Calculated properties

zinc diffusion along the coincidence-site-lattice interface between rhodium (111) and nitrogen-terminated TiN(111), 16:13 lattice match, 13.9° rotation, strains of -0.4% and -0.4% in TiN / RPBE (remark: the same calculation in r2SCAN missed its lab check; an idealized interface) / E_seg relative to the most stable bulk Rh site (negative = bound): -0.37 eV
fcc Rh Σ9 (114)[1-10] symmetrical tilt grain boundary containing P, solute coverage of 0.82 nm⁻² / RPBE (remark: the same calculation in r2SCAN missed its lab check) / most negative segregation energy among the sites, from the most stable site in bulk Rh (negative = attractive): -0.89 eV